Calculated properties

Within PBEsol on HSE06 geometries, a C substitutional on O neighboring a Zn substitutional on Ga in beta-gallium sesquioxide (space group C2/m, #12) (charge 0, spin 1/2, on the Ga site with 4 O at a mean 1.84 Å and the O site with 3 Ga at a mean 1.87 Å, about C1 symmetry, nucleus: Ga with 3 O at 1.84 to 1.88 Å and 1 C at 1.99 Å, 1.99 Å from the atom with the most spin) (remark: the isotropic part lacks core polarization) is found to have an isotropic hyperfine parameter a(⁶⁹Ga) of -8.14 MHz and a ⁶⁹Ga anisotropic hyperfine parameter b (A∥ = a + 2b) of 10.7 MHz.

Within r2SCAN on HSE06 geometries, F on N's site next to Mn on Ga's site in wurtzite GaN (space group P63mc) (charge +1, spin 5/2, about Cs symmetry, nucleus: Ga with 4 N at 1.90 to 1.96 Å, 3.24 Å from the atom with the most spin) (remark: the isotropic part lacks core polarization; in a test radical the isotropic part was over 25% off the all-electron value) is found to have an isotropic hyperfine parameter a(⁶⁹Ga) of 11.7 MHz and a ⁶⁹Ga anisotropic hyperfine parameter b (A∥ = a + 2b) of 0.80 MHz.

Within HSE06 hybrid DFT, Ga on Al's site next to Hf on Al's site in θ-Al2O3 (space group C2/m) (charge 0, spin 1/2, on the Al site with 4 O at a mean 1.77 Å and the Al site with 6 O at a mean 1.93 Å, about C1 symmetry, nucleus: Ga with 4 O at 1.86 to 1.87 Å, part of the defect, 2.93 Å from the atom with the most spin) (remark: this charge is never the stable one; the isotropic part lacks core polarization) is found to have an isotropic hyperfine parameter a(⁶⁹Ga) of 588 MHz and a ⁶⁹Ga anisotropic hyperfine parameter b (A∥ = a + 2b) of 28.3 MHz.

Within DD-PBE0 on HSE06 geometries, interstitial Ta in zinc-blende GaAs (space group F-43m) (charge +1, spin 1, about C3v symmetry, nucleus: Ga with 4 As at 2.44 to 2.48 Å, 4.75 Å from the atom with the most spin, mean of 3 alike) (remark: the isotropic part lacks core polarization) is found to have an isotropic hyperfine parameter a(⁶⁹Ga) of 8.13 MHz and a ⁶⁹Ga anisotropic hyperfine parameter b (A∥ = a + 2b) of 0.34 MHz.